Computed values

Co at the fcc Cu Σ13 (431)[-111] symmetric tilt boundary, Γ = 1/0.98 atoms/nm² by PBEsol (remark: the same calculation in r2SCAN missed its lab check) → segregation energy from a substitutional site in bulk Cu (negative if bound) (most stable site) 0.14 eV
Ag at the metal/ceramic-type coincidence boundary joining Cu(111) to the Si-terminated (111) face of 3C-SiC, solute at the most compressed of the Cu sites, 0.72 nm² of interface per solute, matching 13:9 surface unit cells, rotated 13.9°, SiC at -1.4% and -1.4% strain by r2SCAN (remark: not checked against measurements; an idealized interface, with no sites tried inside the SiC) → segregation energy from a substitutional site in bulk Cu (negative if bound) 0.00 eV